Compound  Space group  Case  Functional  Shortest Ru–N bond length, q = -3 [Å]  Ruthenium displacement from the lattice site in the -3 charge state [Å]
monoclinic Al7BN8  Cm  Ru_Al defect, atomically ordered alloy, substitution at the 4b Wyckoff site, 4 neighbouring N atoms, average site–N distance 1.90 Å  hybrid DFT (HSE06)  2.09  0.50